Calculated properties

At the LAK on r2SCAN geometries level, a Ga atom (bonded to 4 O at 1.82 to 1.86 Å) in amorphous ternary oxide containing indium and gallium in a mole ratio of 1 to 1 (quenched structure 8, no defects) (remark: such values missed their lab check; a learned potential made the glass) shows a NQCC C_Q for Ga-71 of 16.4 MHz.